Calculated properties

According to GGA-PBEsol, FeCuSi (Cmcm, #63) (at 4 GPa) has a density of states N(E) averaged over approximately EF ± 0.4 eV of 0.548 states/eV per atom and a maximum local spin moment of 1.443 μB.
According to GGA-PBEsol, FeCoMn₄ (P2₁/m, #11) (remark: doubtful) has a density of states N(E) averaged over approximately EF ± 0.4 eV of 1.227 states/eV per atom, a spin polarization near EF of 9.37 % and a maximum local spin moment of 1.496 μB.